DFT results

crystal  symmetry  case  theory  result
platinum palladium lead germanide Pt5Pd3Pb2Ge2  Pmm2, no. 25  4.5 GPa  PET-OMat-S (machine-learned potential)  volume 17.3 Å³ per atom
Si1 Sn1  P63mc, no. 186  -  r²SCAN  computed smallest direct gap 0.373 eV